Simulation summary

NaMo8Sb (space group P4/nmm) by r2SCAN+rVV10 => calculated band-gap energy 0.00 eV
tetragonal LiAgHgSnS4 (space group #82) by DFT-HSE06 => calculated minimum direct energy gap 1.89 eV, calculated band gap including spin-orbit coupling 1.88 eV
Ni7Ga2O10 (space group P1) by r2SCAN+U => K0 196 GPa
trigonal Sr6HfZr2Ge2SiO18 (space group #147) by DFT-r2SCAN => ΔEf -3.16 eV atom⁻¹
C15b NdMgNi4 by DFT-r2SCAN => rigidity modulus 55 GPa, modulus of elasticity 144 GPa
orthorhombic BeSiN2(100) surface (space group #33), atoms: as cut by DFT-r2SCAN => semilocal IP 6.64 eV, electron affinity (semilocal DFT) 0.84 eV
monoclinic Cu13O7 (space group #12) by r2SCAN+U+rVV10 => rigidity modulus 7 GPa, modulus of elasticity 20 GPa
tetragonal ThTiSi (space group #139) by DFT-r2SCAN => ΔEf -0.62 eV atom⁻¹